DFT results

With r²SCAN, we obtain for Bi migration by the vacancy mechanism in Ti2AlC (P63/mmc) (on Al's site, paired with a vacancy of Al) (remark: this method missed its lab check) a diffusion activation energy at constant vacancy concentration of 0.59 eV.

Calculations on a free-standing (111) film of 5 cation layers cut from cubic (Fm-3m) HfO2 (with 1 HF taken up on each face per 44 Å² cell) with LDA on r²SCAN+rVV10 geometries (remark: not checked against measurements; the film left that phase as it relaxed, and what it became depends on the search; sensitive to the arrangement of H) yield an absolute vacuum-level difference between the two surfaces of 0.00 eV.

With r²SCAN, we obtain for an O atom (bonded to 3 In and 1 Ga; 2.98 Å from the defect) at an O vacancy (charge +2; the missing O was bonded to 3 In and 1 Ga; nearest metals In at 2.3 Å, In at 2.4 Å, Ga at 2.4 Å, In at 2.5 Å and Ga at 3.7 Å) in amorphous In-Ga-Zn oxide (In:Ga:Zn = 3:2:1) (remark: not checked against measurements; a learned potential made the glass; without the cell's charged background, about 0.2 eV higher per unit of positive charge; with the core hole its sign may differ) an O 1s binding energy shift in the initial-state approximation, relative to the O mean in the pristine film of 0.72 eV and an O 1s binding energy shift in the initial-state approximation, relative to the same atom without the defect of 0.55 eV.

Calculations on ZrAl3 (I4/mmm) (D023 structure, in tension along [100], other stresses relaxed) with PBEsol (remark: past the first instability in r2SCAN) yield a true stress at 12.5% elongation of 18.0 GPa, a true stress at 15% elongation of 19.6 GPa, a true stress at 17.5% elongation of 20.5 GPa, a true stress at 20% elongation of 20.7 GPa and a true stress at 20.6% elongation of 20.6 GPa.

Calculations on Nb in place of one Rh atom 0.7 Å below the stepped Rh(211) surface with r²SCAN+rVV10 on rescaled rev-vdW-DF2 geometries (remark: the same calculation in rev-vdW-DF2 missed its lab check on pure metals; the slab may have a lower magnetic state) yield a substitution energy E_sub (Nb on the Rh site, elemental solid reference states) of -1.97 eV and a segregation energy E_seg with respect to the same type of site at a depth of 4.5 Å (negative if this site is favoured) of -0.21 eV.

Calculations on an O atom (bonded to 1 In and 3 Zn; 3.39 Å from the defect) at an O vacancy (charge +2; the missing O was bonded to 2 In and 2 Zn; nearest metals In at 2.4 Å, In at 2.4 Å, Zn at 2.6 Å, Zn at 3.4 Å and Zn at 3.5 Å) in amorphous indium gallium zinc oxide with an atomic ratio of In:Ga:Zn = 2:1:3 with HSE06 on r²SCAN geometries (remark: such values missed their lab check; a learned potential made the glass) yield a C_Q (e²qQ/h) of ¹⁷O of 1.98 MHz.

With r²SCAN on r²SCAN+rVV10 geometries, we obtain for a free-standing (001) film of 6 cation layers cut from polar orthorhombic (Pca21) ZrO2 (polar axis c, 1×2 cell, with 2 × (OH⁻ added on the positive face and H⁺ added on the negative face), doped with 2 La for Zr and 1 O vacancy per 53 Å² cell, dopants in the middle layers) (remark: not checked against measurements; the doped film is only metastable; includes a rearrangement of a face) a solution energy (hexagonal La₂O₃ consumed, monoclinic ZrO₂ formed) of 0.096 eV per La.

With TASK, we obtain for an O vacancy with added 2 H near the interface of amorphous Al2O3 on SnO(001) (2.7 Å into the SnO from interface 1) (remark: one site in one model; one charge is only metastable; the passivant doesn't stay bonded at the defect; includes a wider rearrangement of the stack; the same calculation in HSE06 missed its lab check) a (+4/+3) charge transition level above the VBM of SnO of -0.85 eV, a (+2/+1) charge transition level above the VBM of SnO of 0.82 eV and a (+1/0) charge transition level above the VBM of SnO of 0.61 eV.